Computed values

[DFT-HSE06] TaIrSi in Pnma, neutral Ta vacancy, 24-atom cell: electronic density of states near the Fermi level (within about 0.4 eV) = 0.321 states/eV per atom
[r2SCAN-L] Sb3Se2 in R-3m, I substituting for Se, 1 in 14: electronic density of states near the Fermi level (within about 0.4 eV) = 0.479 states/eV per atom
[HSE03] triclinic Mo3Zr9Hf3C13F2 in P1, No. 1, far pair: electronic density of states near the Fermi level (within about 0.4 eV) = 0.215 states/eV per atom
[DFT-r2SCAN] FeRhPdZn in F-43m, neutral Zn-on-Pd antisite, 32-atom cell: electronic density of states near the Fermi level (within about 0.4 eV) = 0.567 states/eV per atom, spin polarization ratio near the Fermi energy = -54.92 %, total magnetization of the cell = 31.95 Bohr magnetons, max. atomic spin moment m_s = 3.438 Bohr magnetons
[DFT-PBEsol] Mo5CrC6 in Imm2, S substituting for C (next to 1 Cr and 5 Mo), 1 in 12: electronic density of states near the Fermi level (within about 0.4 eV) = 0.256 states/eV per atom
[SCAN+rVV10] trigonal TiSi2 in P3_212, No. 153, niobium incorporated on the titanium sublattice (NbTi), 1 in 9: electronic density of states near the Fermi level (within about 0.4 eV) = 0.364 states/eV per atom
[DFT-r2SCAN] PdAu2Ag5 in Pbam: electronic density of states near the Fermi level (within about 0.4 eV) = 0.277 states/eV per atom
[r2SCAN+SOC] Ti2MoCo in Fm-3m: electronic density of states near the Fermi level (within about 0.4 eV) = 0.891 states/eV per atom
[DFT-r2SCAN] Au3Cu in Pm-3m, Ga substituting for Cu, 25% Ga: electronic density of states near the Fermi level (within about 0.4 eV) = 0.303 states/eV per atom
[DFT-HSE06] A15 SnV3 in Pm-3n, No. 223, rhodium incorporated on the tin sublattice (Rh_Sn), 25% Rh: electronic density of states near the Fermi level (within about 0.4 eV) = 0.839 states/eV per atom
[DFT-HSE06] orthorhombic GaNiCo2Y4 in Pmm2, No. 25: electronic density of states near the Fermi level (within about 0.4 eV) = 0.585 states/eV per atom
[DFT-HSE06] φ-In2Ag in I4/mcm, No. 140, sodium incorporated on the silver sublattice (NaAg), 12.5% Na: electronic density of states near the Fermi level (within about 0.4 eV) = 0.358 states/eV per atom
[DFT-r2SCAN] tetragonal Ru2MnHf3 in P4/mmm, No. 123: electronic density of states near the Fermi level (within about 0.4 eV) = 0.504 states/eV per atom, spin polarization ratio near the Fermi energy = -35.81 %, max. atomic spin moment m_s = 0.464 Bohr magnetons
[DFT-PBEsol] B2 RuAl in Pm-3m, Pb substituting for Ru, 1 in 16: electronic density of states near the Fermi level (within about 0.4 eV) = 0.635 states/eV per atom
[DFT-PBEsol] A15 Mo3Ge in Pm-3n: electronic density of states near the Fermi level (within about 0.4 eV) = 0.480 states/eV per atom
[r2SCAN+rVV10] tetragonal AgAu3La2Si4 in P-4m2, No. 115, neutral silver-on-gold antisite (AgAu) (5-fold site), 30-atom cell: electronic density of states near the Fermi level (within about 0.4 eV) = 0.308 states/eV per atom
[DFT-HSE06] Ba2Au5Ag5 in Pmmm, Cs substituting for Ba (next to 12 Ag and 6 Au), 1 in 4: electronic density of states near the Fermi level (within about 0.4 eV) = 0.316 states/eV per atom
[DFT-r2SCAN] cubic Laves phase Cr2Nb, gold incorporated on the niobium sublattice (AuNb), 1 in 8: electronic density of states near the Fermi level (within about 0.4 eV) = 0.896 states/eV per atom
[DFT-HSE06] cubic Ni4CoHf in F-43m, No. 216, copper incorporated on the nickel sublattice (CuNi), 1 in 16: electronic density of states near the Fermi level (within about 0.4 eV) = 0.387 states/eV per atom, spin polarization ratio near the Fermi energy = -20.88 %, total magnetization of the cell = 11.59 Bohr magnetons, max. atomic spin moment m_s = 1.919 Bohr magnetons
[OFR2] rhombohedral ZrSc8N6 in R-3, No. 148: electronic density of states near the Fermi level (within about 0.4 eV) = 0.365 states/eV per atom
[r2SCAN+rVV10] Co3Si in P63/mmc, Ti substituting for Co, 1 in 18: electronic density of states near the Fermi level (within about 0.4 eV) = 0.996 states/eV per atom
[N12] hexagonal Ga2Ag3Ca in P6/mmm, No. 191, neutral nitrogen interstitial (N_i), 36-atom cell: electronic density of states near the Fermi level (within about 0.4 eV) = 0.374 states/eV per atom
[r2SCAN+SOC] rhombohedral ordered Sn1.5Si2.5GeC3 in R3m, No. 160, nitrogen incorporated on the carbon sublattice (NC) (site 3 of 6), 5.56% N (remark: doubtful: the cells may differ in a second way, such as a distortion that only some of them made, so their differences needn't come from the stated change): electronic density of states near the Fermi level (within about 0.4 eV) = 0.138 states/eV per atom
[AM05] PtGaSi in P4/nmm, neutral Pt-on-Si antisite, 24-atom cell: electronic density of states near the Fermi level (within about 0.4 eV) = 0.373 states/eV per atom